Task: estimate the HSE12s result for CaZrSb [P4/nmm].
Answer: calculated energy band gap 0.00 eV

Task: estimate the HSE06 result for AgSb3O6 [P2/m] (lattice parameters set to AgBi3O6 values) (remark: doubtful).
Answer: calculated energy band gap 0.29 eV

Q: What does optB88-vdW give for ferroelectric LiNbO3 [R3c] (+0.5% biaxial strain in the (0001) plane)?
A: The calculated energy band gap is 3.60 eV.
Measurements on unstrained LiNbO3 (R3c) find a band gap of 4.0 eV (approximate).

Q: What does TASK give for zinc-blende CdS [F-43m] (+1.5% shear strain between [110] and [001])?
A: The calculated energy band gap is 2.52 eV.
As measured, unstrained CdS (sphalerite, F-43m) has a band gap of 2.42 eV (298 K).

Q: What does AM05 give for Sc3ZrCu2 [P4/mmm] (+2.4% (001) biaxial strain)?
A: The calculated energy band gap is 0.00 eV.

Task: estimate the r2SCAN+rVV10 result for CaGaAlS4 [Cmcm].
Answer: calculated energy band gap 2.01 eV

Q: What does PBEsol+DMFT give for Sc2Co [I4/mcm]?
A: The calculated energy band gap is 0.00 eV.

Task: estimate the HISS result for Ti2NbC2 [C2/c].
Answer: calculated energy band gap 0.00 eV

Task: estimate the r²SCAN result for CaLaCu [Cmcm] (lattice parameters set to CaLaNi values).
Answer: calculated energy band gap 0.00 eV

Q: What does PBEsol+D3(BJ) give for BaCaCdS3 [Cmcm]?
A: The calculated energy band gap is 2.20 eV.

Task: estimate the LDA result for B2 TiRu [Pm-3m] (applied [001]–[110] shear of +4.5%).
Answer: calculated energy band gap 0.00 eV
When unstrained TiRu (B2, Pm-3m) is measured, the band gap is 0 eV (a metal, no gap).

Q: What does r²SCAN give for LaCuGa [Imm2] (on the lattice of LaPdGa)?
A: The calculated energy band gap is 0.00 eV.